{"formula": "HgZnTe2", "sg": "P-4m2", "case": "(001) surface, ending in half a plane of Hg over Te, from the bulk band edges", "xc": "hybrid DFT (HSE06)", "ionisation energy [eV]": 5.1}
{"formula": "Ge3 Y1", "sg": "Cmcm, #63", "case": "(131) surface plane, terminated by 2 Ge over Ge", "xc": "DFT (r2SCAN)", "azimuthally averaged tensile surface stress [N/m]": 0.4}
{"formula": "N5 Sc4 Ti1", "sg": "I4/mmm, #139", "case": "(101) surface plane, terminated by half a layer of N over Sc, N, Sc, N and Ti", "xc": "DFT (r2SCAN)", "out-of-plane displacement of outer nitrogen atoms (positive away from the slab centre) [Å]": -0.25}
{"formula": "Cd2 Cu1 O8 P2", "sg": "P-1, #2", "case": "(100) surface plane, terminated by half a layer of Cu over O", "xc": "DFT (r2SCAN)", "out-of-plane displacement of outer copper atoms (positive away from the slab centre) [Å]": -0.92}
{"formula": "CaSn0.25Zr0.75O3", "sg": "Pnma, #62", "case": "random alloy", "xc": "DFT (r2SCAN)", "average nearest-neighbor distance d(Sn–O) [Å]": 2.07, "average nearest-neighbor distance d(Zr–O) [Å]": 2.10}
{"formula": "monoclinic ZrO2", "sg": "P21/c", "case": "Si on Zr's site next to interstitial O", "xc": "PBE0", "remark": "the host may rearrange around Si_Zr–O_i(+2)", "trap level E_t − E_v (+2/+1) [eV]": 1.40}
{"formula": "HoCuS2", "sg": "Pnma", "case": "(100) surface, ending in S over Ho", "xc": "DFT (r2SCAN)", "surface energy γ [J/m2]": 0.6}
{"formula": "L21 Pd2MnGe", "case": "(111) surface plane, terminated by half a layer of Ge over Pd", "xc": "DFT (r2SCAN)", "azimuthally averaged tensile surface stress [N/m]": 1.2}
{"formula": "In1 Pd2 Sr2", "sg": "C2/c, #15", "case": "neutral In monovacancy (V_In), In-rich limit", "xc": "DFT (r2SCAN)", "formation enthalpy [eV]": 2.3}
{"formula": "C1 Ca4 N4", "sg": "Pnma, #62", "case": "Si on the N site (Si_N), Wyckoff position 4c at (0.45, 0.25, 0.13), growth conditions giving the defect its lowest formation energy", "xc": "r2SCAN with HSE06 band edges", "remark": "further charges may be stable", "formation energy ΔE_f with the Fermi level at the center of the bandgap [eV]": 3.89}
{"formula": "Rh3 Th7", "sg": "P63mc, #186", "xc": "DFT (r2SCAN)", "minimum thorium–rhodium bond distance d_min [Å]": 2.86}
{"formula": "Ba4 O10 Ti3", "sg": "Fmm2, #42", "case": "(110) surface plane, terminated by half a layer of O over half a layer of O, BaO, Ti, half a layer of O and BaO", "xc": "DFT (r2SCAN)", "azimuthally averaged tensile surface stress [N/m]": -0.5}